Q: What does optB88-vdW on rev-vdW-DF2 geometries give for an ordered monolayer of the carboxylic acid C12H22O2 (R-COOH → RCOO* + ½ H2, R = undec-10-enyl) on clean copper (111) surface (3.64 molecules per nm², 1 per cell) (remark: not checked against measurements; noisy by about 0.05 eV)?
A: The work function of the unfunctionalized surface is 5.08 eV.